{"formula": "hexagonal Co3N", "case": "no spin", "xc": "LAK", "remark": "doubtful: it includes the strain energy of another functional's geometry", "E − E(FM start) [meV per Co atom]": 348.4}